First-principles data

Q: What does optB88-vdW on rev-vdW-DF2 geometries give for an ordered monolayer of the carboxylic acid C8H8O2 (R-COOH → RCOO* + ½ H2, R = benzyl) on clean Ir(111) (5.24 molecules/nm², 2 per cell) (remark: not checked against measurements; a thicker slab probably binds a little more strongly)?
A: The reaction energy per molecule relative to the uncoated surface and gas-phase molecules (negative = favorable) is -1.19 eV.

Q: What does HSE06-D3(BJ)//r2SCAN+rVV10 give for the etch step (*N)2(*NH)SiF + HF(g) + H2O(g) → (*N)(*NH)SiF2 + *NH + H2O(g) (HF breaking the Si-N back bond (to *N), with H2O as the proton's relay) on β-Si3N4(0001) surface with 6.0 F atoms and 6.0 NH groups per nm² (simulation box with 1.50 nm² in-plane area) (remark: r2SCAN+rVV10 missed its lab check on barriers)?
A: The barrier height ΔE‡ above the adsorbed pre-reaction complex is 1.38 eV, the barrier height relative to the separated reactants is 0.48 eV and the Ea,rev (from adsorbed products) is 0.70 eV.